According to r2SCAN, cubic CrIr3 in Pm-3m ((110) biaxial strain, ε_∥ = +1.5%, ε_⊥ = 0) has a lowest optical phonon at the zone centre (negative if imaginary) of 116.9 cm⁻¹.
According to PBEsol, tetragonal Zr2PdSb3 in P-4m2 (-1.5% equibiaxial strain in (001)) (remark: without LO-TO splitting) has a highest zone-center phonon frequency of 202 cm⁻¹.
At the vdW-DF3-opt1 level, monoclinic AuAs3O8 in C2/m shows a volume of 14.3 Å³ per atom.
At the MACE-MPA-0 (machine-learned potential) level, tetragonal TaVNbRu in P4mm shows an elastic constant C44 of 51.88 GPa, a Poisson's ratio (Hill average) of 0.360, a longitudinal speed of sound in a polycrystal of 5.380 km/s, a transverse speed of sound in a polycrystal of 2.513 km/s and an elastic Debye temperature of 334.5 K.